DFT results

At the HSE06 level, IrCo3Sb4P4 (P1, triclinic) shows an enthalpy of mixing ΔH_mix from the P21/c end members IrSbP and CoSbP of 16.78 meV/atom.